Simulation summary

Formula	System	Method	Remark	Integrated IR absorption intensity per cell, summed over both in-plane polarisations [km/mol]
α-cristobalite SiO2(101) with a single-silanol density of 4.9 nm⁻²	band of the bend of OH bonded to Si (the 3rd highest in wavenumber of 3 such; one mode per cell) at the reacting site after the step O-H* + SiMe2(NMe2)2 → O-SiMe(NMe2)2* + CH4, computational cell 1.6 nm² in area	GGA-PBEsol	not checked against measurements; the product may have lower forms; less sure, as it couples to atoms that were held; rough, from few k-points	59
otherwise H-terminated Si(001)-2×1	band of the Ge-C stretch of CH3 bonded to Ge (one mode per cell) at the reacting site after the step SiH3CH3(g) → SiH3* + CH3* (at neighbouring atoms of two dimers in one row (bare Ge and bare Ge)), computational cell 2.4 nm² in area	GGA-PBEsol	not checked against measurements; the product may have lower forms; rough, from few k-points	3.7